Computed values

- SbNbO4 (space group Cmc21), -0.8% biaxial strain in the (001) plane: DFT-HSE06 lowest zone-centre optic mode frequency (negative when imaginary) 68.98 cm⁻¹
- Zr2Nb2VN5 (space group P3m1): DFT-PBEsol lowest zone-centre optic mode frequency (negative when imaginary) 96.89 cm⁻¹, e-ph resistivity at 300 K (I ∥ ab) 21.55 μΩ·cm, ρ_ph(300 K) along c 162.0 μΩ·cm, λ 0.297, electron mean free path λ (300 K) 7.524 nm